Calculated properties

rhombohedral ordered Hg₀.₇₅Zn₀.₂₅S (space group R3m)
functional: DFT (PBEsol)
Voigt–Reuss–Hill shear modulus: 18.07 GPa
isotropic Young's modulus in the Voigt–Reuss–Hill (VRH) scheme: 49.49 GPa
c11: 87.92 GPa
c12: 47.36 GPa
c13: 47.57 GPa
c33: 108.8 GPa